Computed values

r2SCAN ΔSCF on HSE06 geometries gives an O atom (bonded to 2 Si at 1.66 to 1.69 Å with an angle of 137°; 1.7 Å from the defect's centre; 1.3 Å into the Si from the interface) at a Si dangling bond (backed by two O and one Si) (charge +1; at the interface) in a stack of Si(001) with an overlayer of SiO2 (model 2) (remark: atoms' shifts narrowly missed their lab check; one small model of the interface; the defect has rebonded away from its first site; includes this model's interface dipole) an O 1s binding energy shift relative to the average inside the defect-free amorphous SiO2 of -0.92 eV.
LAK ΔSCF on r2SCAN geometries gives an O atom (neighbours Ga at 1.87 Å (which has 4 O), In at 2.16 Å (5 O), Zn at 2.26 Å (5 O), In at 2.34 Å (5 O); 2.39 Å from the defect) at an O vacancy (charge +2; the missing O was bonded to 3 In and 1 Zn; nearest metals Zn at 1.7 Å, In at 2.2 Å, In at 2.3 Å, Ga at 3.1 Å and Ga at 3.3 Å) in amorphous InGaZnO4 (remark: not checked against measurements; a learned potential made the glass; includes a lasting rearrangement of the glass; without the cell's charged background, about 0.2 eV higher per unit of positive charge) an E_B(O 1s) − ⟨E_B(O 1s, defect-free film)⟩ of 0.24 eV.